First-principles data

harmonic transition-state theory on rev-vdW-DF2 gives the reaction Ru(dmbd)(CO)3* + O* → Ru(CH3C(CH)C(CH2)CH3)(CO)3* + OH* on Ru(0001) precovered with 7.5 O per nm² (1.59 nm² cell, dmbd: 2,3-dimethylbutadiene) (remark: this method missed its lab check on clean surfaces' barriers; an adsorbed state may be short-lived; may be too fast, as any rise to the separated fragments isn't counted) a log10 of the forward rate coefficient in s⁻¹ per surface site at 200 °C, for unit coverages of the reactants of 0.3, a log10 of the forward rate coefficient in s⁻¹ per surface site at 300 °C, for unit coverages of the reactants of 2.7 and a log10 of the forward rate coefficient in s⁻¹ per surface site at 400 °C, for unit coverages of the reactants of 4.4.